[DD-PBE0 on HSE06 geometries] sapphire (aluminum oxide), Ge_Al–La_Al center, charge 0, spin 1/2, about C1 symmetry, nucleus: Al with 6 O at 1.80 to 2.01 Å, 3.03 Å from the atom with the most spin (remark: this charge is never the stable one): quadrupole coupling eQVzz/h of ²⁷Al = 5.81 MHz, net spin on the atom (in its Voronoi cell) = -0.001 electrons
[transition-state theory on HSE06-D3(BJ)//r²SCAN+rVV10] amorphous SiO2 with an areal fluorine density of 4.1 atoms/nm², etch step (*O)2SiF2 + COF2(g) → (*O)SiF3 + *OCOF (COF2 breaking the Si-O back bond; once the site has reacted with 1 HF), central Si with r(Si–F) = 1.56, 1.57 Å and r(Si–O) = 1.60, 1.60 Å before reaction, scissile bond 1.60 Å, A_cell = 1.45 nm² (remark: r2SCAN+rVV10 missed its lab check on barriers; one patch of a glass that a learned potential made; one site of one small amorphous model; the surface is metastable, as it has a lower form): log10 of the rate of crossing the barrier in s⁻¹ (from the gas at 1 Torr, per free site, 25 °C) = -30.4, log10 of the rate of crossing the barrier in s⁻¹ (from the gas at 1 Torr, per free site, 250 °C) = -17.2, log10 of the rate of crossing the barrier in s⁻¹ (from the gas at 1 Torr, per free site, 600 °C) = -10.0, log10 of the rate constant of crossing the barrier in s⁻¹ (from the adsorbed state, 25 °C) = -24.3, log10 of the rate constant of crossing the barrier in s⁻¹ (from the adsorbed state, 250 °C) = -9.1, log10 of the rate constant of crossing the barrier in s⁻¹ (from the adsorbed state, 600 °C) = -1.0
[G0W0@ωB97X-D3(BJ)//ωB97X-D3(BJ)] gaseous HfCp(OMe)3, name: (cyclopentadienyl)trimethoxohafnium (remark: not checked against measurements): binding energy of occupied level 13 (counted from the highest, with levels of like energy grouped) = 21.5 eV, binding energy of occupied level 14 (counted from the highest, with levels of like energy grouped) = 22.7 eV, binding energy of occupied level 15 (counted from the highest, with levels of like energy grouped) = 27.1 eV, binding energy of occupied level 16 (counted from the highest, with levels of like energy grouped) = 29.6 eV
[PBEsol on r²SCAN geometries] niobium nitride (NbN) [P-6m2, No. 187], In impurity, chemical potentials bounded by the elemental phases or spontaneous vacancy formation, competing compounds not considered (remark: the same calculation in r2SCAN missed its lab check): equilibrium activation energy of diffusion by Nb vacancies, from its most stable site (Nb-rich) = 6.36 eV, equilibrium activation energy of diffusion by N vacancies, from its most stable site (Nb-rich) = 8.93 eV, equilibrium activation energy of diffusion by Nb vacancies, from its most stable site (N-rich) = 3.70 eV, equilibrium activation energy of diffusion by N vacancies, from its most stable site (N-rich) = 16.92 eV